Computed values

V_O near the SiO2/Si(001) interface, model 3, site in the amorphous SiO2 film, 5.6 Å off interface 1, CN = 2 (Si) by TASK (remark: one site in one model; one charge is only metastable; not converged with the cell's size; the same calculation in HSE06 missed its lab check) -> thermodynamic transition level ε(+2/+1) relative to the Si valence band maximum -0.50 eV, thermodynamic transition level ε(+1/0) relative to the Si valence band maximum -2.72 eV